According to r²SCAN, PbHgS2 (P-3m1) (remark: doubtful: the gap is so narrow that the bands may be crossed or inverted) has a calculated E$_{g}$ of 0.10 eV. According to r²SCAN, InAlP2 (P3m1) (+3% biaxial strain in the (0001) plane) has a calculated E$_{g}$^dir of 1.725 eV. In the lab, Al0.5In0.5P (alloy, F-43m) shows a smallest direct gap of 2.61 eV (film, 6e+17 carriers per cm³, p-type cladding layer in laser structure, photoreflectance). According to PBEsol, Zn$_{2}$Pb$_{2}$S$_{3}$Te (P3m1) (remark: without LO-TO splitting) has a highest phonon wavenumber at q = 0 (without LO–TO splitting) of 299 cm-1. According to HSE06, Au3Cu2 (Immm) has an atomic volume of 15.4 Å³/atom. At the PBEsol on HSE06 bands + SOC level, AlSiP (R3m) (+1.5% biaxial strain in the (11-20) plane) shows a directionally averaged electron mobility at 300 K of 325.4 cm²/Vs, a directionally averaged electron mobility in the plane of the applied strain at T = 300 K of 375.8 cm²/Vs, an electron drift mobility at 300 K, perpendicular to the strain plane of 224.4 cm²/Vs, an isotropically averaged hole mobility (T = 300 K) of 361.3 cm²/Vs, an in-plane averaged hole mobility μ$_{h}$ (strained plane, T = 300 K) of 129.9 cm²/Vs and a hole mobility perpendicular to the strained plane at 300 K of 824.0 cm²/Vs. At the WC level, cesium silver chloride (CsAg$_{2}$Cl$_{3}$) (Immm) (remark: without LO-TO splitting) shows a highest phonon wavenumber at q = 0 (without LO–TO splitting) of 231 cm-1. According to PET-OMat-S (machine-learned potential), yttrium bismuth antimonide (Y$_{4}$Bi$_{3}$Sb) (Cmmm) has an E$_{form}$ of -0.95 eV atom⁻¹. At the HSE03 level, LuTaO4 (P2/c) (remark: without LO-TO splitting) shows a highest phonon wavenumber at q = 0 (without LO–TO splitting) of 830 cm-1. According to PBEsol, Cs3ZnF6 (P-1) has a K$_{0}$ of 33 GPa. At the PBEsol level, indium gallium aluminum arsenide (InGa$_{5}$AlAs$_{7}$) (R3m) shows a K$_{0}$ of 67 GPa. According to r²SCAN+rVV10, ScIrSn intermetallic (F$\bar{4}$3m) has an E$_{form}$ of -0.78 eV atom⁻¹. According to r²SCAN, HfNb$_{4}$ intermetallic (C2/m) has an atomic volume of 18.8 Å³/atom. At the SevenNet-0 (machine-learned potential) level, Sc3NiGa3Ge2 (P-62m) shows a wavenumber of the lowest-lying optical phonon at the Brillouin zone centre (negative if imaginary) of 78.36 cm-1. According to SCAN+rVV10, Rb2K3LiO2Te (Pmm2) has an average electron effective mass of 0.43 m0. At the r²SCAN level, HfTiZnIn intermetallic (P4mm) (+2.4% biaxial strain in the (001) plane, other dimensions held) (remark: doubtful: differences from other cells or methods may come from unequal k-meshes, smearings or other settings; without LO-TO splitting) shows a highest phonon wavenumber at q = 0 (without LO–TO splitting) of 205 cm-1. At the BLYP level, HgPb$_{3}$SeTe$_{3}$ (Amm2) (remark: doubtful: it relaxed to a cell whose proportions differ from the given one's by over 8%) shows an average electron effective mass of 0.18 m0. According to LDA+U, ThCr2Si2-type Ir$_{2}$GdSi$_{2}$ (+2% biaxial strain in the (001) plane, other dimensions held) has a density of states within about 0.4 eV of the Fermi energy of 0.361 states/eV per atom and a largest local magnetic moment (spin contribution) of 6.931 μB. According to r²SCAN, La2Ir (P-3m1) has an atomic volume of 35.5 Å³/atom. At the HSE06 level, VWCN (Pmn21) shows a density of states within about 0.2 eV of the Fermi energy of 0.066 states/eV per atom. According to HSE06, cesium silver telluride (Cs$_{3}$AgTe) (P6$_{3}$/m) (-1% uniaxial strain along [0001]) has a calculated E$_{g}$ of 0.00 eV. According to r²SCAN, CaMgTi4O8 (Amm2) has an atomic volume of 10.2 Å³/atom. At the optB88-vdW level, Ga5N2As3 (R3m) shows an E$_{form}$ of -0.18 eV atom⁻¹. According to r²SCAN+SOC, rubidium hexachloroplumbate (Fm$\bar{3}$m) has an E$_{form}$ of -1.54 eV atom⁻¹. Experimentally, it has a formation enthalpy of -1293 kJ/mol, or -1.489 eV/atom (single crystal, 298 K). According to HSE06, AlGaNP (P3m1) has a C$_{44}$ of 58.94 GPa, a Poisson's ratio (Voigt–Reuss–Hill average) of 0.265, a Vickers hardness predicted by an empirical model of 10.19 GPa, a longitudinal acoustic velocity (polycrystalline average) of 7.381 km s⁻¹, a S-wave velocity of the polycrystalline material of 4.176 km s⁻¹ and a Debye temperature from elastic constants of 558.2 K.